harmonic transition-state theory on r2SCAN+rVV10//rev-vdW-DF2 gives the reaction tmeda* → CH3N(CH3)CH2CHN(CH3)CH3* + H* on Si-terminated NiSi2(111) (tmeda: tetramethylethylenediamine) (remark: the same calculation in rev-vdW-DF2 missed its lab check on barriers; the barrier may be too low, as DFT didn't follow the whole path) a decadic logarithm of the forward rate coefficient in s⁻¹ at 200 °C of -0.6, a decadic logarithm of the forward rate coefficient in s⁻¹ at 300 °C of 2.1, a decadic logarithm of the forward rate coefficient in s⁻¹ at 400 °C of 4.0, a common logarithm of the rate constant of the back reaction in s⁻¹ per site, at 300 °C and unit coverages of 1.6 and a log10 of the fraction of gas-phase collisions with the surface that lead to reaction at 300 °C of -2.7.

harmonic transition-state theory on rev-vdW-DF2 gives H atom transfer from adsorbed C2H5 to the Si-terminated Mo3Si(110) surface, leaving CH3CH* (remark: this method missed its lab check on barriers) a decadic logarithm of the forward rate coefficient in s⁻¹ at 200 °C of 4.7, a decadic logarithm of the forward rate coefficient in s⁻¹ at 300 °C of 6.1, a decadic logarithm of the forward rate coefficient in s⁻¹ at 400 °C of 7.0 and a common logarithm of the rate constant of the back reaction in s⁻¹ per site, at 300 °C and unit coverages of 11.3.